{"formula": "layered hexagonal (held flat) GaN with Mg on 16.7% of the cation sites and Zr on 16.7% of the cation sites", "case": "clamped to the wurtzite phase's (0001) plane at 0% biaxial strain, one quasi-random Ga32Mg8Zr8N48 cell", "xc": "HSE06 on r2SCAN+rVV10 geometries", "remark": "not checked against measurements", "highest filled level relative to the wurtzite film's (aligned at the anions) [eV]": 0.51, "lowest empty level relative to the wurtzite film's (aligned at the anions) [eV]": 0.08}
{"formula": "GaN with 8.33% cation-site In doping in the layered-hexagonal (h-BN-type) phase, layers held planar", "case": "epitaxial constraint: wurtzite-phase (0001), biaxial strain +2%, single quasirandom configuration, Ga44In4N48", "xc": "HSE06 on r2SCAN+rVV10 geometries", "remark": "not checked against measurements", "highest filled level relative to the wurtzite film's (aligned at the anions) [eV]": 0.27, "lowest empty level relative to the wurtzite film's (aligned at the anions) [eV]": 0.30}
{"formula": "AlN, layered hexagonal, buckling suppressed by constraint, Zr dopant on 6.25% and compensating V_cation on 2.08% of cation sites", "case": "epitaxial constraint: wurtzite-phase (0001), biaxial strain -3%, single quasirandom configuration, Al44Zr3N48", "xc": "HSE06 on r2SCAN+rVV10 geometries", "remark": "not checked against measurements", "highest filled level relative to the wurtzite film's (aligned at the anions) [eV]": 0.16, "lowest empty level relative to the wurtzite film's (aligned at the anions) [eV]": 0.15}
{"formula": "layered hexagonal (held flat) AlN with O on 6.25% of the anion sites and compensating vacancies on 2.08% of the cation sites", "case": "clamped to the wurtzite phase's (0001) plane at 0% biaxial strain, Al47N45O3 cell", "xc": "HSE06 on r2SCAN+rVV10 geometries", "remark": "not checked against measurements", "highest filled level relative to the wurtzite film's (aligned at the anions) [eV]": 0.49, "lowest empty level relative to the wurtzite film's (aligned at the anions) [eV]": 0.87}
{"formula": "layered hexagonal (held flat) AlN with Ca on 16.7% of the cation sites and Hf on 16.7% of the cation sites", "case": "clamped to the wurtzite phase's (0001) plane at +2% biaxial strain, one quasi-random Al32Ca8Hf8N48 cell", "xc": "HSE06 on r2SCAN+rVV10 geometries", "remark": "not checked against measurements", "highest filled level relative to the wurtzite film's (aligned at the anions) [eV]": 0.43, "lowest empty level relative to the wurtzite film's (aligned at the anions) [eV]": -0.57}